Computed values

* RhCl2 adsorbed on the mixed aluminum/rhodium-terminated (110) face of RhAl already covered with 6.9 Al(CH3) species per square nanometer, 1.01 nm² cell: rev-vdW-DF2 (remark: an adsorbed state may be short-lived; only a state on top of the layer, and a chemisorbed one may have been missed) maximum Rh-Cl bond length within the adsorbate 2.26 Å